Simulation summary

Within r2SCAN+SOC, tantalum on the titanium site (Ta_Ti) in Ti2MoGe6 (space group C222, #21) (1 in 8) is found to have a density of states within about 0.4 eV of the Fermi energy of 0.340 states/eV per atom.

Within HSE06, lead on the yttrium site (Pb_Y) in fergusonite yttrium niobate (1 in 4) (remark: doubtful: it includes the strain energy of another functional's geometry) is found to have a substitution energy of 8.87 eV.